Computed values

Formula; Space group; System; Method; Remark; Isotropic ²⁷Al HFCC [MHz]; b(²⁷Al) = (A∥ − A_iso)/2 [MHz]
wurtzite AlN; P63mc; Mn on Al's site, charge -1, spin 5/2, about C3v symmetry, nucleus: Al with 4 N at 1.84 to 1.91 Å, 3.08 Å from the atom with the most spin, mean of 3 alike; HSE06; the isotropic part lacks core polarization; 1.85; 0.60